Calculated properties

DFT-HSE06 gives a vacancy of Ge next to interstitial F in diamond-cubic Ge (Fd-3m) (at the measured lattice, charge -1, spin 1, about Cs symmetry, nucleus: Ge with 4 Ge at 2.45 to 2.50 Å, 2.5 Å from the atom with the most spin, mean of 2 alike) (remark: the ground state is unsure; probably depends on the cell's size; the isotropic part lacks core polarization) an isotropic component of the germanium-73 hyperfine tensor of -9.05 MHz and an anisotropic ⁷³Ge hyperfine coupling constant b (A∥ = a + 2b) of -0.89 MHz. r2SCAN on HSE06 geometries predicts that gallium on the germanium site neighboring an oxygen monovacancy in rutile GeO2 (charge 0, spin 1/2, about Cs symmetry, nucleus: Ge with 6 O at 1.88 to 1.90 Å, 3.41 Å from the atom with the most spin) (remark: this charge is never the stable one; the isotropic part lacks core polarization) has an isotropic component of the germanium-73 hyperfine tensor of -43.4 MHz and an anisotropic ⁷³Ge hyperfine coupling constant b (A∥ = a + 2b) of -1.18 MHz. DFT-HSE06 predicts that germanium on the lanthanum site neighboring silicon on the lanthanum site in hexagonal La2O3 (charge +1, spin 1/2, about C1 symmetry, nucleus: Ge with 3 O at 1.80 to 1.87 Å, part of the defect and with the most spin) (remark: this charge is never the stable one; the isotropic part lacks core polarization) has an isotropic component of the germanium-73 hyperfine tensor of -612 MHz and an anisotropic ⁷³Ge hyperfine coupling constant b (A∥ = a + 2b) of -19.5 MHz. DD-PBE0 on HSE06 geometries predicts that manganese on the silicon site in zinc-blende SiGe (an ordered alloy, charge +1, spin 1, about Td symmetry, nucleus: Ge with 4 Si at 2.40 to 2.41 Å, 6.07 Å from the atom with the most spin, mean of 12 alike) (remark: may be spin-contaminated; the isotropic part lacks core polarization) has an isotropic component of the germanium-73 hyperfine tensor of -0.10 MHz and an anisotropic ⁷³Ge hyperfine coupling constant b (A∥ = a + 2b) of 0.60 MHz.